First-principles data

At the HSE06-D3(BJ)//r2SCAN+rVV10 with a ωB97M-V cluster correction level, the reaction O-H* + O-In(OH)2* → (O)2In(OH)* + H2O (condensation; following O-H* + InMe3 → O-InMe2* + CH4 and then O-InMe2* + H2O → O-InMe(OH)* + CH4 and then O-InMe(OH)* + H2O → O-In(OH)2* + CH4; the grafted In is bonded to one O and one OH of the surface) on amorphous SiO2 with 4.1 OH per nm² (1.45 nm² cell) (remark: not checked against measurements; one patch of a glass that a learned potential made) shows an activation energy of 0.32 eV, a transition-state energy relative to the adsorbed products of 0.24 eV and an overall activation energy (maximum energy increase from any state to any later state, including desorption) of 0.96 eV. According to rev-vdW-DF2//r2SCAN+rVV10, the reaction Ga-N-H* + AlMe3 → Ga-N-AlMe2* + CH4 (next cycle's ligand exchange; following N-H* + GaMe3 → N-GaMe2* + CH4 and then N-GaMe2* + NH3 → N-GaMe(NH2)* + CH4 and then N-GaMe(NH2)* + NH3 → N-Ga(NH2)2* + CH4; the grafted Ga is bonded to one N and one NH2 of the surface) on (0001) surface of β-Si<sub>3</sub>N<sub>4</sub> covered with NH<sub>2</sub> (6.0 nm⁻²) and NH (6.0 nm⁻²) (A<sub>cell</sub> = 1.50 nm²) (remark: r2SCAN+rVV10 missed its lab check on barriers) has a forward barrier from the adsorbed state of 1.44 eV, an energy of the activated complex with the isolated reactants taken as zero of -0.24 eV and a transition-state energy relative to the adsorbed products of 1.11 eV. According to rev-vdW-DF2//r2SCAN+rVV10, the reaction GaCl3(g) + H* → GaCl2* + HCl(g) (exchange with a surface group; the two bonds swap partners) at a surface Ge atom on hydrogen-terminated Ge(111) surface (in-plane supercell area 1.25 nm²) (remark: not checked against measurements) has an E<sub>a</sub> (relative to the adsorbed state) of 1.11 eV, a ΔE‡ measured from the infinitely separated reactants of 0.48 eV and a barrier for the back reaction of the adsorbed products of 0.83 eV. According to RPBE//r2SCAN+rVV10, the reaction CH3* + H* → CH4(g) (recombinative desorption) at facing atoms of two dimer rows (Si-CH3 and Si-H) on otherwise hydrogen-terminated Si(001)-2×1 surface (A<sub>cell</sub> = 2.36 nm²) (remark: r2SCAN+rVV10 missed its lab check on barriers) has an activation energy of 2.85 eV and a transition-state energy relative to the adsorbed products of 1.02 eV.